Simulation summary

With WC, we obtain for wurtzite AlAs (P63mc) (on the lattice of GaAs) a K$_{0}$ of 72 GPa. When unstrained AlAs (F-43m) is measured, the bulk modulus is 75.3 GPa.